Computed values

DFT-PBEsol run on Nb4SiGe2Sn3 [Imm2] finished: density of states within about 0.4 eV of the Fermi energy = 0.625 states/eV per atom
DFT-PBE run on O4 Si1 Ti1 [P2], Sb replacing Ti (SbTi) (site 2 of 2), substituted fraction x = 1/6 finished: a-axis lattice constant = 5.915 angstrom, unit cell dimension b = 5.368 angstrom, lattice parameter c = 9.393 angstrom, average distance from the impurity site to the 4 nearest atoms = 1.977 angstrom, volume change per atom = -0.678 %
DFT (LDA) run on Ge1 O6 Sn1 Zn2 [R3] (remark: doubtful: it includes the strain energy of another functional's geometry) finished: energy relative to the composition-weighted average of ZnSnO₃ and ZnGeO₃ in their R3̄ forms = 11.45 meV/atom
SevenNet-0 (machine-learned potential) run on Fe3CoNi2 [C2/m] (remark: without LO-TO splitting) finished: maximum zone-center phonon frequency (no LO-TO splitting) = 267 cm-1
DFT (LDA) run on C54 TiGe2 [Fddd], (010) surface, 8.5 Å film (remark: doubtful: it includes the strain energy of another functional's geometry) finished: surface formation energy = 1.60 J/m²
AM05 run on B2 Br1 La1 O4 [P1̄] finished: volume per atom = 14.0 Å3/atom
PBE+D3 run on Bi1 Sb1 Te3 [C2/m], freestanding sheet, number of layers: 1 finished: cleavage energy = 0.42 J/m²
DFT-PBEsol run on Co, (0001) film, about 8 Å thick, with Ir for the outermost Co finished: magnetization M = 0.92 μ_B/atom
SCAN run on CuPt-ordered InP₀.₅As₀.₅ [R3m], (112̄0) facet, film thickness 4.2 Å finished: ionisation energy = 5.44 eV
DFT-PBE run on Cd3 Mg3 S1 Se5 [P31m] finished: volume per atom = 27.7 Å3/atom
TPSS run on B1 N1, Ge replacing N (GeN) in a sheet, substituted fraction x = 1/16 finished: conduction band minimum below the vacuum level = 4.47 eV
DFT-r2SCAN run on reidite (ZrSiO₄) [I4₁/a], (0 0 1) facet, film thickness 13.1 Å finished: surface formation energy = 1.15 J/m²